DFT results

hexagonal ZnS, -1% equibiaxial strain in (10-10); hybrid DFT (HSE06); computed lowest direct band-gap energy E_dir 3.348 eV; vs measured: unstrained ZnS (2H, P63mc): band gap 3.91 eV (2 K, gap at Gamma)
MgCdSeTe (space group R3m); DFT (PBEsol); Debye temperature from elastic constants 184.6 K
orthorhombic BaYCuSe3 (space group Cmcm), (001) plane strained biaxially by -3%, remaining dimensions unchanged; DFT (PBEsol) (remark: doubtful); static ε_r 15
tetragonal La3LuNa4O4 (space group I4mm); DFT (r2SCAN); electronic density of states near the Fermi level (within about 0.4 eV) 0.401 states/eV per atom
B2 TiRu (space group Pm-3m), -1.5% uniaxial strain along [111]; hybrid DFT (HSE06); lowest zone-center optical phonon frequency (negative if imaginary) 231.2 cm^-1
hexagonal ZrTaB4 (space group P6/mmm), 2/2 superlattice; DFT (r2SCAN); theoretical density 9.030 g/cm^3; mean nearest-neighbour (NN) spacing 2.030 Å; a 3.132 Å; lattice parameter c 13.65 Å; average nearest-neighbor distance around Zr (CN = 12) 2.537 Å; average nearest-neighbor distance around Ta (CN = 12) 2.437 Å
orthorhombic Li2HgSiSe2Te2 (space group Fmm2); DFT (r2SCAN) (remark: without LO-TO splitting); highest Γ-point phonon frequency 404 cm^-1
tetragonal TiNbWAl (space group I4/mmm); PET-OMAD-S (machine-learned potential); transverse wave speed c_T in a polycrystalline solid 2.785 km s⁻¹; Debye temperature from elastic constants 366.5 K